Computed values

The Mg_Ga-In_Ga complex in GaN (charge -1, Cs symmetry, local vibrational mode: the 2nd highest of 3, in a phonon gap) was studied in r²SCAN (remark: its lab check passed, but had no case like this), where its ²⁴Mg → ²⁶Mg isotope shift of the harmonic frequency (defect Mg atom substituted) equals -6.2 1/cm.